Cs2TiF6 (P-3m1), +1.5% biaxial strain in the (0001) plane, other dimensions held by PBEsol -> lowest optical phonon at the zone centre (negative if imaginary) 46.53 cm⁻¹, mean electronic relative permittivity 2.435, long-wavelength refractive index (mean over directions) 1.561, birefringence (extraordinary less ordinary index) -0.034
K3NaS2O8 (P-3m1), +2.4% biaxial strain in the (10-10) plane, other dimensions held by PBEsol -> computed band gap 5.19 eV
monoclinic Ga2Al2SiO8 (C2/m), (001) in-plane biaxial strain of -1.6% by PBE -> energy relative to the unstrained cell 5.913 meV/atom, mean in-plane stress, positive in tension -5.476 GPa
orthorhombic TiHf2NbSi4 (Pmmm) by MACE-MPA-0 (machine-learned potential) -> volume 16.5 Å³ per atom
HfTaS2Te2, sheet by r2SCAN -> work function 4.70 eV
monoclinic CuZnO2 (Cm) by MACE-MPA-0 (machine-learned potential) -> volume 12.1 Å³ per atom
4H-silicon carbide, 4 GPa by PBE -> computed smallest direct gap 3.342 eV [measured: SiC (cubic, F-43m) at ambient pressure: smallest direct gap 6.0 eV (300 K)]
Pb3SnTi2O9 (Pmm2), +3.6% biaxial strain in the (010) plane by PBE -> hole mass (harmonic mean over directions) 0.779 m_e, energy relative to the unstrained cell 10.53 meV/atom, mean in-plane stress, positive in tension 3.268 GPa